First-principles data

formula & symmetry & measured & theory & result \\
\hline
SiC2N6H12F6 & C2/m & - & r2SCAN+rVV10 shifted to the HSE06 gap & long-wavelength refractive index 1.48; clamped-ion dielectric permittivity ε(∞) 2.20; 589 nm refractive index 1.49; birefringence Δn at long wavelengths 0.150; birefringence Δn at 589 nm 0.158; ν$_{d}$ 62 \\
silver(I) iodide & P6$_{3}$mc & AgI (iodyrite, P63mc): size of the birefringence 0.01 (single crystal, at 589 nm); AgI (phase not stated): refractive index 2.22; AgI (zinc blende, F-43m): electronic permittivity 4.72 & r2SCAN shifted to the HSE06 gap with spin–orbit coupling & long-wavelength refractive index 2.25; clamped-ion dielectric permittivity ε(∞) 5.08; 589 nm refractive index 2.41; birefringence Δn at long wavelengths 0.143; birefringence Δn at 589 nm 0.193; photon energy hν at the 1 per micron onset of direct absorption 2.36 eV \\